First-principles data

Sr₂Au₄Ge₃Si in P4̄m2 | r2SCAN meta-GGA | C11: 117 GPa | C12: 51.1 GPa | C13: 71.3 GPa | C33: 128 GPa | C44: 25.1 GPa | C66: 23.1 GPa
MgAs₂Se₄ in C2/m | r2SCAN meta-GGA | C44: 30.3 GPa | C55: 22.6 GPa | C66: 16.3 GPa | C15: 6.0 GPa | C25: 3.1 GPa | C35: -2.4 GPa
Zr₂Co₃Sn₂ in R3m | r2SCAN meta-GGA | C11: 233 GPa | C12: 92.6 GPa | C13: 79.4 GPa | C33: 236 GPa | C44: 78.0 GPa | C14: -4.5 GPa
HfPd3Au2 in Cmmm | r2SCAN meta-GGA | C11: 235 GPa | C12: 138 GPa | C13: 149 GPa | C22: 239 GPa | C23: 142 GPa | C33: 243 GPa